Task: estimate the HSE06-D3(BJ)//r²SCAN+rVV10 result for the reaction Zr(C2H5)* + F* + C2H6(g) → Zr(C2H5)2* + HF(g) at the added Zr atom (originally bonded to 6 F) on β-ZrF₄(100) bearing one additional ZrF₄ unit (1.54 nm² cell) (remark: not checked against measurements).
Answer: reaction energy of the ligand's uptake 2.20 eV